NpGeI6 in C2/m by r2SCAN+rVV10 → mean atomic volume 41 Å³/atom
ScRu3C in Pm-3m by r2SCAN → mean atomic volume 13 Å³/atom
Zn0.938Ni0.062O in P63mc, randomly substituted solid solution by r2SCAN → mean atomic volume 12 Å³/atom
W(S0.936O0.064)2 in R3m, randomly substituted solid solution by r2SCAN+rVV10 → mean atomic volume 18 Å³/atom